1. FeS2O6F2 (P-1), element: Fe: r²SCAN+U+V (U and V by linear response) largest moment of an atom by r2SCAN+U+V 3.54 μB
2. FeSO4 (I-4), element: Fe: r²SCAN+U+V (U and V by linear response) largest moment of an atom by r2SCAN+U+V 3.42 μB
3. FeBr2 (Pnma), element: Fe: r²SCAN+U+V (U and V by linear response) largest moment of an atom by r2SCAN+U+V 3.69 μB
4. MoF3 (R-3c), element: Mo: r²SCAN+U+V (U and V by linear response) largest moment of an atom by r2SCAN+U+V 1.76 μB
5. Cr2F5 (P-1), element: Cr: r²SCAN+U+V (U and V by linear response) largest moment of an atom by r2SCAN+U+V 3.04 μB
6. CoF3 (C2/c), element: Co: r²SCAN+U+V (U and V by linear response) largest moment of an atom by r2SCAN+U+V 3.15 μB
7. CuMnF4 (I4/mcm), element: Cu: r²SCAN+U+V (U and V by linear response) largest moment of an atom by r2SCAN+U+V 4.42 μB
8. Fe4B6O13 (I-42m), element: Fe: r²SCAN+U+V (U and V by linear response) largest moment of an atom by r2SCAN+U+V 3.39 μB
9. alpha-MoCl3 (C2/m), element: Mo: r²SCAN+U+V (U and V by linear response) largest moment of an atom by r2SCAN+U+V 2.16 μB
10. Ga2CrS2Cl2 (Cm), element: Cr: r²SCAN+U+V (U and V by linear response) largest moment of an atom by r2SCAN+U+V 3.52 μB
11. CaVF5 (C2/c), element: V: r²SCAN+U+V (U and V by linear response) largest moment of an atom by r2SCAN+U+V 1.51 μB
12. CsVBr3 (P6_3/mmc), element: V: r²SCAN+U+V (U and V by linear response) largest moment of an atom by r2SCAN+U+V 2.62 μB
13. Mn(IO3)2 (P2_1): r²SCAN+U+V (U and V by linear response) largest moment of an atom by r2SCAN+U+V 4.27 μB
14. Cs2CoF6 (Fm-3m), element: Co: r²SCAN+U+V (U and V by linear response) largest moment of an atom by r2SCAN+U+V 0.91 μB
15. Cs2CuMnF6 (I4/mmm), element: Cu: r²SCAN+U+V (U and V by linear response) largest moment of an atom by r2SCAN+U+V 4.13 μB